Simulation summary

At the PET-MAD-S 1.6 (machine-learned potential) level, RuCoAl2 (space group Fm-3m) shows a bulk modulus B_0 of 199 GPa.

According to RPBE, intermetallic IrCu (space group R-3m) (initial symmetry C2/m) has a mean Fermi speed of 3.520 10⁵ m/s.

According to SevenNet-l3i5 (machine-learned potential), ruthenium manganese oxide (RuMnO4) (space group Pmmm) has a lowest zone-centre optic mode frequency (negative when imaginary) of 75.48 cm-1.

According to PW91, intermetallic Ni4AuCuSn2 (space group R-3m) (ε_biax = +1.5% in the (0001) plane) has a calculated E_gap of 0.00 eV.

At the optB88-vdW level, hafnium tantalum titanium nitride (Hf3TaTi2N6) (space group C2/m) shows a V/N of 10.8 A^3/atom.

According to rVV10, strontium cerium copper oxide (SrCeCuO4) (space group I4mm) (remark: doubtful) has a density of electronic states g(E) within roughly 0.2 eV on either side of the Fermi level of 0.568 states/eV per atom.

At the mBJ level, lead nickel tungstate (space group Fm-3m) shows a maximum local spin moment of 1.799 μ_B.

In the lab, unstrained SiC (phase not stated) shows an electron mass of 0.6 m_e (mean value). According to GFN1-xTB (tight binding), 8H-carborundum (-1.5% [11-20] uniaxial strain) has an effective mass of electrons of 0.54 m_e.

At the vdW-DF-cx level, Na3LiS4 (space group P-3m1) (+2.4% biaxial strain in the (0001) plane) (remark: doubtful) shows a harmonic average of the effective mass of holes over crystal directions of 1.136 m_e.

At the DFT-PBEsol level, ZrCd2 (space group I4/mmm) (+1.5% biaxial strain in the (001) plane) shows a V/N of 20.7 A^3/atom.

According to PET-OMAD-S (machine-learned potential), scandium indium yttrium nitride (ScInYN3) (space group P-3m1) has a V/N of 12.6 A^3/atom.

Experimentally, HfO2 (phase not stated) has a smallest direct gap of 5.9 eV. At the DFT-PBEsol level, cubic HfO2 (space group Fm-3m) shows a calculated lowest direct band-gap energy E_dir of 3.637 eV.

At the DFT (LDA) level, intermetallic ZrPd4AuZn2 (space group R-3m) (external pressure of 2.5 GPa) shows a density of electronic states g(E) within roughly 0.2 eV on either side of the Fermi level of 0.552 states/eV per atom.

According to DFT-r2SCAN, AlBN2 (space group Amm2) (external pressure of 0.5 GPa) (remark: doubtful) has a harmonic average of the effective mass of holes over crystal directions of 1.846 m_e.

According to DFT (LDA), Ti2SiGe (space group P-6m2) has a mean Fermi speed of 2.955 10⁵ m/s.

At the RPBE level, scandium indium nitride (Sc5InN6) (space group C2/m) shows a harmonic average of the effective mass of holes over crystal directions of 0.524 m_e.

According to DFT-PBE, Si3GeO8 (space group Cmmm) (remark: doubtful: it includes the strain energy of another functional's geometry) has an enthalpy of formation of -2.27 eV/atom.

According to PBEsol+D3, AsGa2P (space group Pmn21) has a harmonic average of the effective mass of holes over crystal directions of 0.157 m_e.

At the PBE+U level, lutetium vanadium oxide (LuV3O9) (space group P21/m) shows a V/N of 10.9 A^3/atom.

According to DFT-PBEsol, intermetallic Ag2Cu2Al (space group R3m) (+1.6% (0001) biaxial strain, out-of-plane dimension fixed) has a density of electronic states g(E) within roughly 0.2 eV on either side of the Fermi level of 0.308 states/eV per atom, an energy difference ΔE with respect to the unstrained lattice of 5.940 meV per atom and a half-trace of the in-plane stress tensor (compression negative) of 4.176 GPa.

According to MACE-MPA-0+D3(BJ) (machine-learned potential), B3P2As (space group I-4m2) (+1% uniaxial strain along [100], other dimensions held) (remark: without LO-TO splitting) has a highest Γ-point phonon frequency of 587 cm-1.

At the MACE-MPA-0 (machine-learned potential) level, NdYAu2Bi4 (space group P4mm) shows an elastic modulus C44 of 17.26 GPa.

According to PET-OMat-S (machine-learned potential), aluminum scandium nitride (AlSc4N5) (space group R-3m) (ε_biax = +2% in the (0001) plane) has a V/N of 11.3 A^3/atom.

In the lab, GaAs (phase not stated) shows a band gap of 1.42 eV (crystalline material). According to DFT-PBE, gallium(III) arsenide (space group P4/mmm) has a calculated E_gap of 0.00 eV.

At the rSCAN level, gallium aluminum phosphide (GaAl2P3) (space group I-4m2) (ε_biax = -2% in the (100) plane) shows an effective mass of electrons of 0.34 m_e.

According to PET-OMat-S (machine-learned potential), BaSSnTe (space group Pmm2) has a V/N of 35.7 A^3/atom.

At the PBE0@PBE level, a sheet of Hf2SSe3 shows a calculated lowest direct band-gap energy E_dir of 2.215 eV.

At the SevenNet-l3i5 (machine-learned potential) level, indium aluminum antimonide (InAl2Sb3) (space group P3m1) (+1% [0001] uniaxial strain) shows a V/N of 32.4 A^3/atom.

At the PET-OMat-S+D3(BJ) (machine-learned potential) level, silicon dioxide (space group C2) (ε_biax = -1.5% in the (001) plane) shows an energy difference ΔE with respect to the unstrained lattice of 2.525 meV per atom and a half-trace of the in-plane stress tensor (compression negative) of -1.397 GPa.

According to MACE-MPA-0 (machine-learned potential), intermetallic Be2TaVGa2 (space group P-6m2) has a bulk modulus B_0 of 159 GPa.

At the DFT-PBE level, barium bismuth tantalum oxide (Ba2BiTaO6) (space group R-3) (ε_biax = -2% in the (0001) plane) shows an effective mass of electrons of 0.50 m_e.

According to PET-MAD-S 1.6 (machine-learned potential), Hf3ZrO8 (space group P2/m) (at 3 GPa) has a V/N of 12.4 A^3/atom.